Computed values

[r2SCAN] Sn6S5Se in P-3m1: ρ_calc = 5.288 g/cm^3, average nearest-neighbor distance ⟨d_NN⟩ = 2.913 angstrom, a = 4.129 angstrom, lattice parameter c = 20.24 angstrom, average of the 6 shortest interatomic distances from the Sn site = 2.920 angstrom